Calculated properties

Task: estimate the PBEsol on r2SCAN geometries result for the recoil ejection of O from the surface of clean monoclinic HfO2(-111) surface (highest-lying O (2 O-Hf bonds to the surface) kicked 50° from the outward normal at a random open azimuth, 1.31 nm² in-plane cell, 0 K) (remark: not checked against measurements).
Answer: vertical dissociation energy for removing a neutral oxygen atom at fixed geometry 10.19 eV